Calculated properties

Q: What does RPBE//r2SCAN+rVV10 give for the removal of one surface atom as Ti(g) on rearranged bare-surface C54-TiSi₂(001) with 15.3 N atoms per nm² adsorbed (1.57 nm² slab cell) (remark: not checked against measurements; a rebuilt layer, which a real surface needn't reach; an upper bound)?
A: The removal energy at the easiest site found, with any ligands taken from the surface is 7.07 eV.

Q: What does r2SCAN+rVV10 give for the removal of one surface atom as H2O(g) on hydroxylated α-Al2O3(1-102), with 4.1 terminal OH and 4.1 bridging OH per nm², after adsorbing 4.9 HCl per nm² (1.22 nm² cell) (remark: not checked against measurements; an upper bound; the starting surface has a lower form)?
A: The removal energy at the easiest site found, with any ligands taken from the surface is 1.17 eV.